DFT results

| compound | system | functional | remark | harmonic wavenumber [cm-1] |
|---|---|---|---|---|
| amorphous Si3N4 surface terminated with 4.3 NH2 and 4.3 NH groups per nm² | band of the symmetric N-H stretch of hydrogen-bonded NH2 bonded to Si (mixed with the antisymmetric N-H stretch of weakly hydrogen-bonded NH2 bonded to Si; one mode per cell) at the reacting site before the step N-H* + SiMe3(NMe2) → N-SiMe3* + HNMe2, lateral cell size 1.2 nm² | rev-vdW-DF2 | such values missed their lab check in r2SCAN+rVV10; one small patch, and a learned potential made the glass | 3411 |
| zircon-type hafnium orthosilicate | complex of a B-on-Si substitution and a La-on-Hf substitution, charge 0, Cs symmetry, local vibrational mode: the highest of 3 | PBEsol at r²SCAN's lattice | its lab check passed, but had no case like this | 1213 |